Formula & Symmetry & System & Functional & Remark & Result \\
\hline
Ba2Pb(TeO3)3 & P3 & - & DFT-HSE06 & - & computed lowest direct bandgap 3.14 eV; computed band gap in the presence of spin-orbit coupling 2.71 eV \\
K$_{2}$MnV$_{2}$O$_{7}$ & C2/c, #15 & - & DFT-HSE06 & - & computed lowest direct bandgap 2.86 eV \\
ordered Sn$_{0.375}$Ge$_{0.5}$Si$_{0.125}$ & P$\bar{4}$3m, #215 & - & DFT-HSE06 & - & computed lowest direct bandgap 0.46 eV \\
NdAc$_{3}$Be$_{4}$O$_{10}$ & P1, #1 & - & DFT-HSE06 & 4f levels left out & computed lowest direct bandgap 5.79 eV; computed band gap in the presence of spin-orbit coupling 5.70 eV \\
barium diselenide & C222$_{1}$, #20 & - & DFT-HSE06 & - & computed lowest direct bandgap 1.72 eV \\
IrPTe & Pbca, #61 & - & DFT-HSE06 & - & computed lowest direct bandgap 1.59 eV \\
CuBe$_{2}$AlTe$_{4}$ & I$\bar{4}$, #82 & - & DFT-HSE06 & - & computed lowest direct bandgap 2.41 eV; computed band gap in the presence of spin-orbit coupling 2.14 eV \\
BaCu$_{2}$SnTe$_{2}$Se$_{2}$ & P3$_{1}$21, #152 & - & DFT-HSE06 & - & computed lowest direct bandgap 1.18 eV \\
disilicon dinitride oxide & Cmc2$_{1}$, #36 & - & DFT-HSE06 & - & computed lowest direct bandgap 6.63 eV \\
cesium dithionate & P6$_{3}$mc, #186 & - & DFT-HSE06 & - & computed lowest direct bandgap 7.05 eV; computed band gap in the presence of spin-orbit coupling 7.05 eV \\
Cs2Mg8Te9 & Pm-3m & - & DFT-HSE06 & - & computed lowest direct bandgap 1.77 eV \\
Cs$_{3}$In$_{13}$As$_{10}$ & R3m, #160 & - & DFT-HSE06 & - & computed lowest direct bandgap 0.67 eV \\
ZnBe$_{2}$N$_{2}$ & P$\bar{3}$m1, #164 & without spin polarization & DFT-HSE06 & - & computed lowest direct bandgap 5.11 eV; mass per unit volume 4.85 g/cm³ \\
ordered Mg$_{0.25}$Cd$_{0.75}$Se & P$\bar{4}$3m, #215 & - & DFT-HSE06 & - & computed lowest direct bandgap 2.04 eV \\
delafossite AgScO$_{2}$ & R$\bar{3}$m, #166 & - & DFT-HSE06 & - & computed lowest direct bandgap 4.16 eV; mass per unit volume 5.54 g/cm³; energy relative to competing phases -28 meV atom⁻¹ \\
MgNbVIr$_{3}$Sb$_{3}$ & Cm, #8 & - & DFT-r2SCAN & - & computed lowest direct bandgap 0.97 eV \\